Simulation summary

1. Au2U in No. 191: r²SCAN EFG Vzz (Au) 35.0 ×10²¹ V/m², electric field gradient asymmetry η at the gold nucleus 0.06, absolute value of eQV_zz/h at the gold nucleus 463 MHz, max. NQR freq. (Au) 232 MHz
2. AuIrRu2La6 in No. 146: r²SCAN EFG Vzz (Ir) -8.89 ×10²¹ V/m², electric field gradient asymmetry η at the iridium nucleus 0.00, absolute value of eQV_zz/h at the iridium nucleus 175 MHz, max. NQR freq. (Ir) 87.7 MHz, EFG Vzz (Au) -12.4 ×10²¹ V/m², electric field gradient asymmetry η at the gold nucleus 0.00